Simulation summary

r2SCAN+rVV10 run on CuLa3O6 in Cmc2_1, no. 36, neutral O-site vacancy (site 4 of 4), 40-atom cell, from the pure elements (remark: doubtful: it includes the strain energy of another functional's geometry) finished: E_f = 2.28 eV
hybrid DFT (HSE06) run on Ca2O6RhRu in C2/m, no. 12, (110) slab, 8.9 Å film (remark: doubtful) finished: electron affinity χ = 4.82 eV
DFT (r2SCAN) run on AuNb8 in I4/mmm, no. 139, (110) slab, 13.7 Å film finished: avg. NN distance rNN = 2.797 angstrom, film thickness (nucleus to nucleus) = 11.45 angstrom, minimum atomic pair distance r_min = 2.753 angstrom
mBEEF run on Sc3Sb2S in P-3m1 finished: N(E) within ~0.4 eV of EF = 0.351 states/eV per atom
DFT (PBEsol) run on PtTa4 in I4/m, no. 87, (100) slab, 3.5 Å film finished: N(E) within ~0.2 eV of EF = 0.892 states/eV per atom
DD-PBE0 run on AgCa2Se4Y in P2/m, no. 10 finished: theoretical largest energy gap near the Fermi level = 1.750 eV, theoretical energy gap between occupied and unoccupied states = 1.750 eV
HSE06+D3 run on AsP5 in Cm, sheet, 3 layers (remark: doubtful) finished: ionization potential (IP) = 5.30 eV
DFT (PBEsol) run on Au4Cu3In in Fmmm, no. 69 finished: atomic volume = 15.4 Å³ per atom
DFT (r2SCAN) run on CsSbSn in C2/m, no. 12 finished: N(E) within ~0.2 eV of EF = 0.098 states/eV per atom
DFT (r2SCAN) run on In4La3Mg2 in C2/m, no. 12, (010) slab, 9.9 Å film finished: avg. NN distance rNN = 3.037 angstrom, film thickness (nucleus to nucleus) = 7.907 angstrom, minimum atomic pair distance r_min = 2.806 angstrom
MACE-MPA-0+D3(BJ) (machine-learned potential) run on Bi2Mg3N8Sb2Zn in P1, no. 1 (remark: doubtful: it relaxed to a cell whose proportions differ from the given one's by over 8%) finished: shear modulus (VRH average) = 36.14 GPa, aggregate Young's modulus Y (VRH) = 98.51 GPa, Γ-point frequency of the computational cell's topmost phonon branch = 596.0 cm^-1, mixing enthalpy with respect to Pmn21 Mg2BiSbN4 and Pmn21 Zn2BiSbN4 = -0.396 meV/atom, Poisson's ratio (Voigt–Reuss–Hill average) = 0.363, polycrystalline P-wave velocity = 5.146 km/s
r2SCAN-L run on HfMo4Sc in F-43m, no. 216, neutral Sc-site vacancy, 24-atom cell, from the pure elements (remark: doubtful: it includes the strain energy of another functional's geometry) finished: E_f = 4.97 eV
DD-r2SCANH run on Mg2N4SiTi in Pmn2_1, no. 31 finished: theoretical largest energy gap near the Fermi level = 4.626 eV, theoretical energy gap between occupied and unoccupied states = 4.626 eV
DFT (PBEsol) run on CaGe4O10Sr in P1, no. 1 finished: strong optical absorption onset E_onset at 10 μm⁻¹ = 4.203 eV, reflectance at 589 nm = 12.04 %, n(589 nm) = 2.063, Im(ñ) at 589 nm = 0.000, n(193 nm) = 2.284, Im(ñ) at 193 nm = 0.606
DFT (PBEsol) run on C5Mo4SiW2 in P3m1, no. 156, neutral Si on the Mo site (site 2 of 4), 48-atom cell finished: N(E) within ~0.4 eV of EF = 0.365 states/eV per atom
MACE-MPA-0 (machine-learned potential) run on Ir7Si6Ti4 in Im-3m, no. 229, Ta atom occupying a Ti lattice site, 1 in 8 finished: energy of substitution = 1.12 eV
DFT (r2SCAN) run on W3GaAl3Ge2 in C2, Cd substituting for Al (next to 3 Ga, 2 Ge and 5 W), 1 in 9 finished: lattice parameter a = 4.860 angstrom, b = 8.413 angstrom, cell length c = 6.697 angstrom, ⟨dNN⟩ (dopant site, 10-fold coordination) = 2.798 angstrom, change in cell volume per atom = 1.680 %
BEEF-vdW run on C3N3NbTi5 in P3m1, no. 156 finished: N(E) within ~0.4 eV of EF = 0.353 states/eV per atom
mBEEF run on Ca2In3Pt2Sn in Cm, no. 8 (remark: doubtful: it includes the strain energy of another functional's geometry) finished: formation energy per atom = -0.84 eV per atom
DFT (r2SCAN) run on Fe2MnNiPt2 in P2/m, no. 10, Ag atom occupying a Pt lattice site, 1 in 16 finished: energy of substitution = 1.64 eV
DFT (PBEsol) run on CuInSTe in Cc, no. 9, Br atom occupying a Te lattice site, 1 in 8 finished: theoretical energy gap between occupied and unoccupied states = 0.000 eV
DFT (r2SCAN) run on Ti7CN6 in C2/m, neutral Ti vacancy (site 4 of 4), 42-atom cell, from the pure elements finished: E_f = 3.16 eV
r2SCAN+SOC run on In2Te in P-3m1 finished: atomic volume = 31.1 Å³ per atom
DFT (r2SCAN) run on BaIrIn2 in Cmcm, (001) surface, 12.1 Å film finished: avg. NN distance rNN = 2.818 angstrom, film thickness (nucleus to nucleus) = 10.91 angstrom, minimum atomic pair distance r_min = 2.669 angstrom